Calculated properties

hydroxylated monoclinic HfO2(-111) surface (2.3 terminal OH/nm², 2.3 bridging OH/nm²), surface Hf atom (bonded to 6 O, and to O of the adsorbate; 2.0 Å below the adsorbate-free surface's top heavy atom; one of 2 alike) beside intact adsorbed Hf(OMe)4, areal coverage of 0.76 per square nanometer / r2SCAN ΔSCF on r2SCAN+rVV10 geometries (remark: its lab check passed, but had no case like this; a bond of the surface opens; less sure for a transition metal in a compound) / Hf 4f7/2 chemical shift referenced to the substrate's own Hf 4f7/2 line: 0.05 eV / initial-state contribution to the substrate-referenced hafnium 4f7/2 binding-energy shift: -0.01 eV / ΔBE_final(Hf 4f7/2) vs. substrate peak: 0.06 eV
dried amorphous SiO2, with strained, exposed Si and 1.4 free OH per nm², Hf atom (in C3H9HfO3; bonded to 3 O, and to 3 O of the surface) of reacted Hf(OMe)4 (split into C3H9HfO3 (on O and Si) and CH3O (on Si)), coverage 0.69 per nm² / r2SCAN ΔSCF on r2SCAN+rVV10 geometries (remark: not checked against measurements; one small patch, and a learned potential made the glass; the surface is metastable, as it has a lower form; other products may be lower; less sure for a transition metal in a compound) / core-level Hf 4f7/2 binding-energy shift (relative to Hf bonded to 4 O in gaseous Hf(OMe)4): 0.29 eV / initial-state part of the Hf 4f7/2 shift (relative to Hf bonded to 4 O in gaseous Hf(OMe)4): 1.02 eV / final-state (screening) part of the Hf 4f7/2 shift (relative to Hf bonded to 4 O in gaseous Hf(OMe)4): -0.73 eV
β-Si3N4(0001) with 6.0 NH2 and 6.0 NH per nm², Hf atom (in C4H12HfN2; bonded to 2 N, and to 3 N of the surface) of the adsorbed product of the step N-H* + N-Hf(NMe2)3* → (N)2Hf(NMe2)2* + HNMe2 (earlier: Hf(NMe2)4 binds at N-H and loses NMe2 as HNMe2), coverage 0.67 per nm² / r2SCAN ΔSCF on r2SCAN+rVV10 geometries (remark: not checked against measurements; the product may have lower forms; less sure for a transition metal in a compound) / Hf 4f7/2 core-level binding energy shift relative to hafnium bonded to 4 nitrogen atoms in gas-phase tetrakis(dimethylamido)hafnium: -0.93 eV / initial-state part of the Hf 4f7/2 shift (relative to Hf bonded to 4 N in gaseous Hf(NMe2)4): -0.06 eV / final-state (screening) part of the Hf 4f7/2 shift (relative to Hf bonded to 4 N in gaseous Hf(NMe2)4): -0.87 eV